compound; symmetry; theory; result; experiment
Co₂TaAl; P4/mmm; DFT-r2SCAN; "magnetisation μ_0M 0.47 T; spin polarization at the Fermi level 82 %"; Co2TaAl (L2_1, Fm-3m): saturation moment per atom 0.375 μB
Hf2In; P63/mmc; DFT-r2SCAN; "Hf 5d PDOS per atom integrated over occupied states 3.1; occupied Hf 5d band center relative to the Fermi level -1.56 eV; In 5s PDOS per atom integrated over occupied states 1.1; occupied In 5s band center relative to the Fermi level -6.30 eV; In 5p PDOS per atom integrated over occupied states 2.5; occupied In 5p band center relative to the Fermi level -2.51 eV"; -